With SevenNet-0+D3(BJ) (machine-learned potential), we obtain for InAl2As2P (Pm) a formation energy from the elements of -0.38 eV atom⁻¹.
With DFT-LDA, we obtain for CdAu2GeS2Se2 (C2) a computed smallest direct gap of 1.063 eV.
Calculations on SrInGeH (P3m1) with WC yield a hole effective mass (harmonic mean over directions) of 0.299 m_e.
With DFT (PBEsol), we obtain for MgZr2Al (I4/mmm) a bulk modulus B of 89 GPa.